Computed values

1. surface obtained by adding 0.8 HCl units per nm² to clean Ge(100) with p(2×2) dimer buckling, recoil ejection of H from the surface, kick along the outward normal to the H atom, which has 1 H-Ge bond to the surface and lies 0.52 Å below the highest atom, 1.28 nm² cell at 0 K, one trajectory after a recoil of 3.266 eV: r²SCAN molecular dynamics force pulling the H back (at 2.28 fs) 2.67 eV/Å, force pulling the H back (at 5.35 fs) 2.13 eV/Å, force pulling the H back (at 10 fs) 0.66 eV/Å, force pulling the H back (at 16.69 fs) 0.26 eV/Å